According to r²SCAN, orthorhombic Co2Ge (dicobalt germanide) (Pnma) has a G of 86 GPa and a Young's modulus (Y) of 226 GPa. According to r²SCAN, Ca3MoN4 (Pmn21) has a largest eigenvalue of κ_lat (r2SCAN, phonon BTE, T = 300 K) of 14.14 W/mK. According to Boltzmann equation in PET-MAD, on a structure that the potential relaxed and DFT didn't, dolomite-type MgSnB2O6 (temperature: 300) has a coherence fraction κC/κL at 300 K (MLIP, BTE) of 2.00 %, a τ_4ph⁻¹/τ_tot⁻¹ for heat-carrying phonons at T = 300 K (machine-learned potential, Boltzmann equation) of 3.1 %, a phonon mean-free-path at a normalised accumulated thermal conductivity of 0.5 at 300 K (Peierls–Boltzmann equation, ML interatomic potential) of 49.3 nm, a lattice thermal conductivity κa at 300 K (Boltzmann transport, ML potential) of 14.92 W/mK, a bb component of the lattice thermal conductivity tensor at 300 K (BTE with MLIP force constants) of 14.92 W/mK and a c-axis phonon thermal conductivity κph at T = 300 K (Boltzmann transport equation, MLFF) of 10.90 W/mK. At the r²SCAN level, monoclinic Ta3LaO9 (011) (P21/m) shows an E_surf of 0.66 J/m^2. At the HSE06 level, In3GaO6 (R-3) shows a lattice contribution to the thermal conductivity at 300 K, maximum over all directions (Boltzmann transport, HSE06) of 11.61 W/mK. According to r2SCAN+rVV10, HgNb6Te8 (P-3) has a second-highest principal plasma energy divided by the highest of 0.18, a planar-surface αs of 55 %, a visible light transmission (VLT) at 10 nm film thickness of 28 %, a localised surface plasmon Q factor (−ε1/ε2) for 633 nm light of 0.00, a reflectivity R(λ = 633 nm) of 50 % and a polarization-dependent reflectance difference (633 nm) of 2 points. At the r2SCAN+rVV10 level, hexagonal perovskite Nb4Ba5O15 (01-13) shows an E_surf of 1.07 J/m^2. At the r²SCAN level, the (101) surface of K3In3Bi2 (Cmcm) (remark: perhaps lowered by a distortion) shows an E_surf of 0.20 J/m^2. At the r2SCAN+rVV10 level, tetragonal InCoSc2 (P4/mmm) shows a G of 54 GPa and a Young's modulus (Y) of 135 GPa. According to ensemble Monte Carlo (on r2SCAN's valleys corrected by HSE06), GaSiO3 (P-31m) has a (v_peak − vd(2E_peak))/v_peak for electrons of 25 %, an electron peak velocity v_peak of 1.75 10⁷ cm/s, an electric field to reach 90% of the maximum electron drift velocity of 240 kV/cm, a μe along the field (Monte Carlo) of 210 cm2/V·s, an electric field at peak electron drift velocity of 410 kV/cm and an average electron energy at 100 kV/cm of 0.059 eV. At the r2SCAN+rVV10 level, monoclinic CdMg2S3 (010) (Cc) shows an ionisation energy of 6.64 eV. At the r2SCAN+rVV10 level, cubic Bi3Ba4 (211) (I-43d) shows an E_surf of 0.60 J/m^2. At the r2SCAN+rVV10 level, monoclinic Hg2TeO4 (010) (C2/c) shows an E_surf of 0.38 J/m^2. According to r²SCAN, orthorhombic AlZnSbTe (010) (Pmm2) (another cut) has an E_surf of 0.55 J/m^2. According to HSEsol, monoclinic Cu2SiTe3 (Cc) has an average volume per atom of 25.4 Å^3/atom. At the r²SCAN level, tetragonal Pt4B (P4/nmm) shows an average volume per atom of 13.9 Å^3/atom. At the r²SCAN level, the (110) surface of Sr2MnTeO6 (P21/c) shows an E_surf of 0.93 J/m^2. At the r2SCAN+rVV10, for the best-conducting or the mean polarisation level, monoclinic Ti3InSe6 (Cm) (remark: above a zero of ε1 at 0.55 eV that is too damped to count) shows a ħω_p of the lowest plasmon (most conductive polarisation or polarisation average) of 18.24 eV. According to G₀W₀@r2SCAN, monoclinic ZnWO4 (zinc tungsten oxide) (P2/c) has a calculated smallest direct gap from G₀W₀, neglecting the electron–hole interaction of 4.54 eV. According to r²SCAN, orthorhombic Hf2LiN3 (Cmcm) has an average volume per atom of 13.4 Å^3/atom. At the HSE06 level, cubic YAgCs2Br6 (Fm-3m) shows a magnetic moment per atom of 0.00 μ_B/atom. According to Boltzmann equation in r2SCAN+U, monoclinic Nb2CoMg2O8 (C2/c) has a proportion of κ_lat due to intermode phonon tunnelling at 300 K (Boltzmann transport, r²SCAN+U) of 12.00 % and a r2SCAN+U BTE mode-averaged phonon linewidth normalized by frequency at 300 K of 1.80 %. At the r²SCAN level, tetragonal In2La2Ca2N (112) (I41/amd) shows an E_surf of 0.79 J/m^2. According to r²SCAN, orthorhombic Fe3Mn13 (Amm2) has a magnetic moment per atom of 0.36 μ_B/atom. According to r2SCAN+rVV10, rock salt lead polonide (210) has an E_surf of 0.39 J/m^2. According to r2SCAN+rVV10, LiGdCl4 (I41/a) (remark: the magnetic order is undecided) has a highest magnetic moment on any atom of 6.97 μB, a Js of 0.60 T and an E(lowest non-FM order) − E(FM) of 0.0 meV per magnetic atom. According to r2SCAN, for the best-conducting or the mean polarisation, orthorhombic PrSi (praseodymium monosilicide) (Pnma) (remark: above a zero of ε1 at 0.90 eV that is too damped to count) has a ħω_p of the lowest plasmon (most conductive polarisation or polarisation average) of 13.78 eV. According to r2SCAN+rVV10, rhombohedral Sc2AsTe (R-3m) has a magnetic moment per atom of 0.00 μ_B/atom. At the r2SCAN+DMFT at 600 K with a fixed double counting level, VFe3Si2 (P-3m1) shows a relative change in ρ at one-tenth of the assumed scattering rate of 46 %. According to AMSET without the carriers' screening of phonons (r2SCAN's bands fitted to HSE06's, with spin-orbit coupling), BiIn2GaS6 (P21/m) has an AMSET-calculated electron mobility μe at 900 K of 3 cm2/V·s, a peak n-type thermoelectric power factor S²σ at 900 K from AMSET of 3.0 μW/(cm K²), an AMSET-predicted Seebeck coefficient α at 900 K for 10¹⁹ cm⁻³ electron doping of -432 μV/K, a peak n-type ZT at 900 K with an assumed lattice thermal conductivity of 0.25, an electron mobility μe at 900 K along the second-highest-mobility axis (AMSET) of 1 cm2/V·s and a polar optical phonon scattering rate of electrons in the pure crystal at 900 K of 429.8 per ps. At the r²SCAN level, orthorhombic Ti3Ge (Cmcm) (remark: the magnetic order is undecided) shows a highest magnetic moment on any atom of 0.76 μB, a Js of 0.00 T, a spin polarization ratio at the Fermi energy (absolute value) of 0.00 % and an E(lowest non-FM order) − E(FM) of -1 meV per magnetic atom. According to HSE06, tetragonal Sr3Ge2O7 (I4/mmm) has a calculated energy band gap of 3.44 eV.